Formula & Symmetry & Functional & Calculated direct band gap [eV] & Density ρ [g/cm3] & Energy relative to the most stable decomposition products [meV/atom] \\
\hline
K₂Te₂ & P6₃/mmc & HSE06 & 1.50 & 3.24 & -22 \\